crystal & symmetry & method & remark & result \\
\hline
HgZn7S7Se & No. 156 & PET-MAD-S 1.6 (machine-learned potential) & - & elastic modulus C44 25.39 GPa; polycrystalline Poisson's ratio ν (Hill average) 0.314; v_L (polycrystal) 4.765 km/s; transverse wave speed c_T in a polycrystalline solid 2.480 km/s; elastic-constant Debye temperature T_D 301.1 K \\
NiTi2Ge2 & C2/m & SevenNet-l3i5 (machine-learned potential) & - & compression modulus 132 GPa \\
BaSb7O9 & No. 123 & PET-OMAD-S (machine-learned potential) & without LO-TO splitting & highest-frequency Γ mode without LO–TO splitting 654 1/cm \\
NiGa3 & P42/mnm & DFT-r2SCAN & - & density ρ 7.027 g cm⁻³; average nearest-neighbor distance 2.363 Å; a-axis length 6.193 Å; unit cell dimension c 6.602 Å; mean bond length between the Ni site and its 9 nearest neighbours 2.462 Å \\